DFT results

With r²SCAN with semicore states, we obtain for an In atom (bonded to 5 O at 2.05 to 2.31 Å) in amorphous InGaZnO4 (cooled at 3 K/ps) (defect-free, quenched sample 1) (remark: such values missed their lab check, which had only other elements; a learned potential made the glass; the sign means little, as η is near 1) a ¹¹⁵In C_Q of 295 MHz.